* CrCo [P4/mmm]: PBEsol density of states within about 0.2 eV of the Fermi level 0.800 states/eV per atom, mean Fermi velocity 4.013 10⁵ m/s
* TiSb₂(101) surface [I4/mcm], 10.8 Å thick film: LDA density of states within about 0.2 eV of the Fermi level 0.629 states/eV per atom
* alpha-ThSi2-type LaSi2 [I41/amd], (100) surface, 4.3 Å film: PBEsol (remark: doubtful) density of states within about 0.2 eV of the Fermi level 0.317 states/eV per atom
* L10 NiPt [P4/mmm], (110) surface, 7.6 Å film: vdW-DF-C09 density of states within about 0.2 eV of the Fermi level 1.646 states/eV per atom, spin polarisation near the Fermi level -46.70 %, largest spin moment on one atom 0.728 μB
* ordered TiSi₀.₅Ge₀.₅, (100) slab, ≈7-Å-thick layer with the outermost Ti substituted by V, indices in the ordered crystal's lattice basis: LDA density of states within about 0.2 eV of the Fermi level 0.854 states/eV per atom, spin polarisation near the Fermi level 14.98 %, largest spin moment on one atom 0.791 μB
* fcc Co(110) surface, 5.0 Å thick film: PBE density of states within about 0.2 eV of the Fermi level 1.228 states/eV per atom, spin polarisation near the Fermi level -72.01 %, largest spin moment on one atom 1.817 μB
* NiCo₂SiGe [P6̄m2]: vdW-DF density of states within about 0.2 eV of the Fermi level 0.885 states/eV per atom
* AlCu3, (111) film, about 8 Å thick, with Sb for the outermost Al: optB88-vdW (remark: doubtful) density of states within about 0.2 eV of the Fermi level 0.296 states/eV per atom
* W₃SiGe₅(010) surface [Fmm2], 21.2 Å thick film: r2SCAN density of states within about 0.2 eV of the Fermi level 0.438 states/eV per atom
* NiCuAl2 [Cm]: r2SCAN density of states within about 0.2 eV of the Fermi level 0.227 states/eV per atom, mean Fermi velocity 8.524 10⁵ m/s
* TaNbCN(112̄0) surface [R3m], 9.4 Å thick film: PBEsol density of states within about 0.2 eV of the Fermi level 0.451 states/eV per atom
* Ta₂O₅, (010) slab, ~13 Å thick, outermost O replaced by Se: LDA (remark: doubtful) density of states within about 0.2 eV of the Fermi level 0.402 states/eV per atom
* TiNbC₂(101̄0) surface [R3̄m], 4.5 Å thick film: r2SCAN density of states within about 0.2 eV of the Fermi level 0.651 states/eV per atom
* WCoCuAl [P4mm], (110) surface, 3.9 Å film: LDA density of states within about 0.2 eV of the Fermi level 0.933 states/eV per atom, spin polarisation near the Fermi level -46.32 %, largest spin moment on one atom 0.750 μB
* NbSiC₂ [R3m]: r2SCAN density of states within about 0.2 eV of the Fermi level 0.444 states/eV per atom, mean Fermi velocity 3.362 10⁵ m/s
* C49 ZrSi₂(001) surface, 7.4 Å thick film: LDA density of states within about 0.2 eV of the Fermi level 0.406 states/eV per atom
* TiRuNiAl [P4mm]: PBEsol density of states within about 0.2 eV of the Fermi level 0.370 states/eV per atom, mean Fermi velocity 3.709 10⁵ m/s
* Fe₃Ga, (110) slab, ca. 8 Å thick: PBEsol density of states within about 0.2 eV of the Fermi level 0.948 states/eV per atom, spin polarisation near the Fermi level -40.22 %, largest spin moment on one atom 2.466 μB
* MnP-type PtGe(001) surface, 12.3 Å thick film: PBE (remark: doubtful) density of states within about 0.2 eV of the Fermi level 0.366 states/eV per atom
* RhPd [P4/mmm]: PBEsol density of states within about 0.2 eV of the Fermi level 1.767 states/eV per atom, mean Fermi velocity 3.593 10⁵ m/s
* PdNi₂(101̄0) surface [P3̄m1], 11.4 Å thick film: r2SCAN density of states within about 0.2 eV of the Fermi level 0.954 states/eV per atom, spin polarisation near the Fermi level -68.06 %, largest spin moment on one atom 0.932 μB
* AuAlGa(110) surface [F4̄3m], 6.4 Å thick film: PBEsol density of states within about 0.2 eV of the Fermi level 0.382 states/eV per atom
* AuGe2, (311) film, about 8 Å thick, with Sn for the outermost Ge: PBE density of states within about 0.2 eV of the Fermi level 0.401 states/eV per atom
* MnFeNi2 [Pmmm], (110) surface, 4.0 Å film: LDA (remark: not the ground state) density of states within about 0.2 eV of the Fermi level 0.999 states/eV per atom, spin polarisation near the Fermi level -46.64 %, largest spin moment on one atom 3.578 μB
* hcp Ir [P63/mmc], (10-10) surface, 7.1 Å film: PBE density of states within about 0.2 eV of the Fermi level 1.438 states/eV per atom
* Ta2AsP [Imm2]: PBEsol density of states within about 0.2 eV of the Fermi level 0.135 states/eV per atom
* monoclinic CoGe(100) surface, 5.6 Å thick film: LDA density of states within about 0.2 eV of the Fermi level 0.820 states/eV per atom
* CrFe2, (10-10) film, about 10 Å thick ({211} on the underlying cubic axes): WC density of states within about 0.2 eV of the Fermi level 1.044 states/eV per atom, spin polarisation near the Fermi level 5.98 %, largest spin moment on one atom 2.322 μB
* Ni3Sn-type LaAl3 [P63/mmc], (0001) surface, 9.2 Å film: WC (remark: doubtful) density of states within about 0.2 eV of the Fermi level 0.553 states/eV per atom
* arsenolamprite (As): LDA density of states within about 0.2 eV of the Fermi level 0.038 states/eV per atom
* Ti₃CN₂(010) surface [Immm], 8.5 Å thick film: optB88-vdW density of states within about 0.2 eV of the Fermi level 0.316 states/eV per atom
* VS2 [P-3m1]: rSCAN density of states within about 0.2 eV of the Fermi level 0.681 states/eV per atom, mean Fermi velocity 3.402 10⁵ m/s